Calculated properties

formula, symmetry, case, functional, remark, result
FeCo₂Pd₃, Cm, -, GGA-PBEsol, -, average DOS within approximately ±0.4 eV of the Fermi level 1.105 states/eV per atom; spin polarisation of the electronic states near the Fermi level -59.25 %; highest spin magnetic moment among all atomic sites 2.802 Bohr magnetons
MnP-type platinum silicide, -, -, GGA-PBEsol, -, average DOS within approximately ±0.4 eV of the Fermi level 0.245 states/eV per atom
Ba2IrPt3Ge4, P-4m2, -, r2SCAN+SOC, -, average DOS within approximately ±0.4 eV of the Fermi level 0.534 states/eV per atom
Ta₃Si₅C₈, Pm, "antimony substitutional on silicon (site 4 of 5), 1 in 10", r²SCAN, -, average DOS within approximately ±0.4 eV of the Fermi level 0.281 states/eV per atom
FeRh₂S₄, I4₁/amd, "indium substitutional on iron, 1 in 4", DFT-LDA, doubtful, average DOS within approximately ±0.4 eV of the Fermi level 0.557 states/eV per atom; spin polarisation of the electronic states near the Fermi level -16.01 %; total magnetization of the cell 3.567 Bohr magnetons; highest spin magnetic moment among all atomic sites 2.086 Bohr magnetons
CaPdRhGe₂, I-4m2, "neutral native calcium interstitial, 25-atom cell", r²SCAN, -, average DOS within approximately ±0.4 eV of the Fermi level 0.421 states/eV per atom
Pt₄Ni₂GeSi₂, Pm, "indium substitutional on silicon (site 2 of 2), 1 in 8", DFT-LDA, -, average DOS within approximately ±0.4 eV of the Fermi level 0.330 states/eV per atom
Ni₂AuZn, P4/mmm, -, r²SCAN, -, average DOS within approximately ±0.4 eV of the Fermi level 0.723 states/eV per atom; spin polarisation of the electronic states near the Fermi level -57.56 %; GH 67.82 GPa; E_Hill 180.5 GPa; elastic constant C11 236.6 GPa; elastic constant C12 140.5 GPa